Computed values

[HSE] zinc-blende SiGe, Y replacing Si, alloy with ordered site occupancy, spin-only moment 0 μ_B at charge state +1, 1 μ_B at charge state 0 (remark: such energies were too low in their lab check): vertical photoluminescence energy for electron capture at charge +1 = 0.78 eV, vertical photoionization energy for hole emission from charge state +1 = 0.31 eV
[DLPNO-CCSD(T)/CBS//B3LYP-D4 plus ωB97M-V/SMD solvation] breaking of the Si-O bond in a cluster model of SiO2, Si(OH)3-OSi(OH)3, on reaction with F⁻ in the aqueous phase, explicit solvation by 3 further H2O, 1 mol dm⁻³ etchant, by an associative mechanism (remark: this method missed its lab check): Gibbs free energy barrier at 25 °C (largest rise from the reactants or any preceding minimum) = 52.8 kJ/mol, base-10 logarithm of the per-bond Eyring rate in s⁻¹ at 25 °C and an etchant concentration of 1 mol L⁻¹ = 3.5